Calculated properties

* MoSi$_2$ (moly disilicide) (I4/mmm), off-stoichiometric, +0.2 at.% Mo: PBEsol + dilute-defect thermodynamics (remark: the same calculation in r2SCAN missed its lab check on diffusion in compounds; may not be converged with the cell's size) effective activation energy of Si vacancy diffusion along the c axis at 300 °C (formation + migration) 2.17 eV